Formula, System, Functional, Remark, "W 4f7/2 core-level binding energy (CLBE, Fermi-level reference, aligned to one measured peak) [eV]", ΔBE(W 4f7/2) vs. the substrate peak [eV], Initial-state contribution to the substrate-referenced tungsten 4f7/2 binding-energy shift [eV], Final-state term of ΔE_B(W 4f7/2) relative to the substrate peak [eV]
W(110) (clean surface), "surface W atom (bonded to 10 W, and to C of the adsorbate; 0.1 Å above the adsorbate-free surface's top heavy atom; one of 3 alike) beside the adsorbed product of the step Co(C5H5)(CO)* → Co(C5H5)* + CO* (earlier: CoCp(CO)2 dissociates at its bond to CO), coverage 0.88 per nm²", r2SCAN ΔSCF on r2SCAN+rVV10 geometries, "its lab check passed, but had no case like this; the product may have lower forms", 31.20, -0.19, -0.16, -0.03